DFT results

Compound & Symmetry & Theory & Remark & Heat of formation [eV per atom] \\
\hline
GaBiSe$_2$Te & No. 160 & LDA & doubtful: it includes the strain energy of another functional's geometry & -0.27 \\